Calculated properties

baddeleyite-type HfO$_2$, Y at the Hf position paired with F at the O position, charge +1, spin 1/2, on the O site with 3 Hf at a mean 2.08 Å, about C1 symmetry, nucleus: Hf with 7 O at 2.06 to 2.18 Å, 2.13 Å from the atom with the most spin by hybrid DFT (HSE06) (remark: the isotropic part lacks core polarization) → smallest-magnitude principal value of the ¹⁷⁷Hf hyperfine tensor -19.1 MHz, intermediate-magnitude principal value of the ¹⁷⁷Hf hyperfine tensor -21.1 MHz, ¹⁷⁷Hf HFC principal value A$_{ii}$ (greatest in magnitude) -22.0 MHz